Computed values

When a 2D sheet of Hf3S2SeTe3 (space group P31m) (number of layers: 3) is calculated with HSE06+D3(BJ), the calculated energy band gap is 0.38 eV.
We ran HSE06 on the (1 1 0) surface of indium gallium antimonide InGaSb2 (space group Pmc21) (7.7 Å thick) and found that its calculated energy band gap is 1.20 eV. As measured, bulk Ga0.5In0.5Sb (alloy, F-43m) has a band gap of 0.43 eV.